Computed values

When Ti3Co3Ge2Si (P-6, no. 174) (-1% biaxial strain in the (0001) plane) is calculated with PBEsol, the out-of-plane strain normal to (0001) is 1.002 %.